Within HSE06, Pd substituting for Pt in PtAg3 [Pm-3m] (1 in 8) is found to have a substitutional energy of -0.37 eV. Sn substituting for Zn (14-fold site) in NbCu2Zn3 [P4/mmm] (1 in 12) was studied in r²SCAN+SOC (remark: doubtful: it includes the strain energy of another functional's geometry), where its substitutional energy equals 0.65 eV.